First-principles data

According to optB88-vdW//rev-vdW-DF2, the reaction NiF* → Ni* + F* on Ni-terminated δ-Ni2Si(100) (axes b < a < c) (remark: this method puts whole depositions too far uphill) has a ΔE_rxn (species adsorbed separately) of -0.68 eV.
At the PBEsol ΔSCF on r2SCAN+rVV10 geometries level, an Al atom (in AlCl2; bonded to 2 Cl, and to 2 O of the surface) of reacted AlCl3 (split into AlCl2 (on O) and Cl (on Mo)) on half-monolayer (2×1) phase of O in triply coordinated sites on Mo(110) (adsorbed at a surface density of 0.89 × 10¹⁴ per cm²) (remark: not checked against measurements; other products may be lower) shows a shift in Al 2p3/2 core ionisation energy (binding energy plus adsorbate-free surface work function) relative to aluminum attached to 3 Cl in AlCl3 gas of -2.77 eV.
At the r²SCAN level, interstitial Si in LaSi2 (I41/amd) (remark: not checked against measurements; a lower path may exist) shows a migration volume in the basal plane of 0.1 Å3, a Vineyard prefactor of the jump rate, basal-plane hop of 15 THz and an unstable-mode frequency (magnitude) at the saddle point for a jump in the ab plane of 1.9 THz.
At the optB88-vdW//r2SCAN+rVV10 level, the reaction O-H* + Ru(C6H6)(chd) → O-Ru(C6H6)(chd·H)* (Ru(C6H6)(chd) = (benzene)(1,3-cyclohexadiene)ruthenium) on amorphous WO3 with 4.1 OH per nm² (a model of tungsten's native oxide) (1.46 nm² cell) (remark: r2SCAN+rVV10 missed its lab check on barriers; a lower path may exist; one patch of a glass that a learned potential made; the saddle may be that of another motion) shows a transition-state energy relative to the adsorbed state of 0.40 eV and an apparent barrier (transition state vs. separated reactants) of -0.75 eV.